Computed values

We ran LAK ΔSCF on r2SCAN geometries on an In atom (neighbours O at 2.06, 2.14, 2.21 and 2.63 Å; H at 1.69 Å; nearest metal In at 3.17 Å; 1.69 Å from the defect) at an O vacancy holding two H (charge 0; as two H on metals; the missing O was bonded to 1 In, 1 Ga and 1 Zn; nearest metals Zn at 2.6 Å, In at 2.6 Å, Ga at 2.7 Å, Zn at 2.9 Å and Zn at 3.2 Å) in amorphous InGaZnO<sub>4</sub> with a low mass density of 5.53 g cm⁻³ (remark: not checked against measurements; a learned potential made the glass) and found that its core-level In 3d binding-energy shift (relative to its element's mean in the defect-free film) is 0.07 eV.